r2SCAN run on zinc blende Al0.75Sc0.25N with O on 12.5% of the anion sites and compensating vacancies on 4.17% of the cation sites, fully relaxed, single Al34Sc12N42O6 SQS (remark: not checked against measurements) finished: a lattice parameter = 4.493 angstrom
r2SCAN run on rock salt GaN with Ca on 8.33% of the cation sites and Zr on 8.33% of the cation sites, stress-free, one quasi-random Ga40Ca4Zr4N48 cell (remark: not checked against measurements) finished: a lattice parameter = 4.415 angstrom